Simulation summary

[LDA] tetragonal Ag2Pd5Te in I4mm: electronic density of states near the Fermi level (within about 0.2 eV) = 0.490 states/eV per atom
[PBEsol] orthorhombic CuCoVNb5 in Pmm2: electronic density of states near the Fermi level (within about 0.2 eV) = 1.012 states/eV per atom
[r2SCAN] beta-WB in Cmcm, +0.8% axial strain in the [010] direction: electronic density of states near the Fermi level (within about 0.2 eV) = 0.383 states/eV per atom, mean carrier speed at the Fermi energy = 6.818 10⁵ m/s, strain-induced change in total energy = 0.824 meV per atom, applied uniaxial stress (σ > 0 for tension) = 2.895 GPa
[PBEsol] tetragonal SnMo6Ge in P4/mmm: electronic density of states near the Fermi level (within about 0.2 eV) = 0.956 states/eV per atom
[HSE06] trigonal Ga2B2As3Sb in P3m1, under biaxial strain of -1% in the (10-10) plane: electronic density of states near the Fermi level (within about 0.2 eV) = 0.121 states/eV per atom, strain-induced change in total energy = 1.514 meV per atom, mean in-plane stress (negative in compression) = -1.765 GPa
[r2SCAN] tetragonal BiNiPt6 in P4/mmm (remark: doubtful: the run may have ended in a false, metastable or unconverged electronic or spin state): electronic density of states near the Fermi level (within about 0.2 eV) = 1.071 states/eV per atom, spin polarization ratio near the Fermi energy = -47.04 %, maximum spin magnetic moment on a single atom = 1.173 μB
[LDA] hexagonal Al6Ga2Mn in P-62m, +1% axial strain in the [0001] direction: electronic density of states near the Fermi level (within about 0.2 eV) = 0.330 states/eV per atom
[LDA] rhombohedral Cu2NiBa in R3m, under biaxial strain of +1% in the (0001) plane: electronic density of states near the Fermi level (within about 0.2 eV) = 0.559 states/eV per atom, mean carrier speed at the Fermi energy = 4.942 10⁵ m/s
[HSE06] cubic Ni2Ta in Fd-3m: electronic density of states near the Fermi level (within about 0.2 eV) = 1.187 states/eV per atom, isotropic shear modulus μ (Hill approximation) = 69.87 GPa, modulus of elasticity (Hill average) = 191.2 GPa, elastic tensor component C11 = 298.5 GPa, elastic tensor component C12 = 213.2 GPa, elastic tensor component C44 = 97.30 GPa
[PBEsol] rhombohedral CsTl4H5 in R-3m: electronic density of states near the Fermi level (within about 0.2 eV) = 0.139 states/eV per atom
[r2SCAN] cubic CoTa7 in Im-3m: electronic density of states near the Fermi level (within about 0.2 eV) = 0.997 states/eV per atom
[r2SCAN] monoclinic Nb2ZrSi3Ge3 in C2: electronic density of states near the Fermi level (within about 0.2 eV) = 0.223 states/eV per atom